Calculated properties

Zn₂SbTe [P-6m2] by DFT-PBEsol -> heat of formation 0.02 eV atom⁻¹
KRb₃Pd₂O₄ [Cm] by DFT-r2SCAN -> average ε∞ 4.192, direction-averaged n(0) 2.047
B₂AsN [P-4m2] by PET-OMat-S (machine-learned potential) -> atomic volume 9.7 Å^3/atom
Al₃BN₂P₂ [P-4m2] by DFT-PBEsol -> atomic volume 12.8 Å^3/atom